According to DFT (PBEsol), NaAlSe2 (sodium aluminum selenide) (space group C2, monoclinic) (+2.4% uniaxial strain along [010]) has a ΔE vs. the undeformed cell of 1.195 meV/atom and a uniaxial stress (tension positive) of 0.430 GPa.

At the DFT (PBEsol) level, SiO2 (space group C2221, orthorhombic) (+2.4% shear strain between [100] and [010]) shows a ΔE vs. the undeformed cell of 0.510 meV/atom and a shear stress τ of 0.510 GPa.

At the PET-MAD-S 1.6 (machine-learned potential) level, face-centered cubic Pd (-0.75% biaxial strain in the (111) plane) shows a ΔE vs. the undeformed cell of 1.416 meV/atom and an average in-plane stress (σxx + σyy)/2 (tensile > 0) of -2.113 GPa.

According to MEAM (force field), MoPt2-type Ni2V (-1.6% biaxial strain in the (001) plane) (remark: doubtful: it relaxed to a cell whose proportions differ from the given one's by over 8%) has a ΔE vs. the undeformed cell of 7.206 meV/atom and an average in-plane stress (σxx + σyy)/2 (tensile > 0) of -5.959 GPa.

According to PET-OMAD-S+D3(BJ) (machine-learned potential), TeSe2 (space group R-3m, rhombohedral) (+1.5% uniaxial strain along [1-100]) has a ΔE vs. the undeformed cell of 0.614 meV/atom and a uniaxial stress (tension positive) of 0.536 GPa.

According to Tersoff (force field), wurtzite BeO (space group P63mc) (+2% uniaxial strain along [1-100], other dimensions held) has a ΔE vs. the undeformed cell of 4.197 meV/atom and a uniaxial stress (tension positive) of 8.968 GPa.

At the r²SCAN-L level, ordered Sc0.5Al0.5N (space group R-3m, rhombohedral) (+1% biaxial strain in the (0001) plane) shows a ΔE vs. the undeformed cell of 3.039 meV/atom and an average in-plane stress (σxx + σyy)/2 (tensile > 0) of 5.570 GPa.

At the DFT (r2SCAN) level, α-PbO2-type SnO2 (space group Pbcn) (+1.8% shear strain between [010] and [100]) shows a ΔE vs. the undeformed cell of 1.519 meV/atom and a shear stress τ of 2.279 GPa.